(0 1 0) GeB3 surface (Imma), top layer a half-occupied layer of Ge, then Ge
functional: r2SCAN
direction-averaged surface stress (tensile positive): 2.3 N/m

BaGeS3 (P21/c)
functional: r2SCAN+rVV10
ΔE_hull: 0.0 meV atom⁻¹
E_coh: 4.45 eV atom⁻¹
mass density: 3.84 g/cm3
measured: BaGeS3 (orthorhombic): density = 3.83 g/cm³ (calculated from X-ray cell)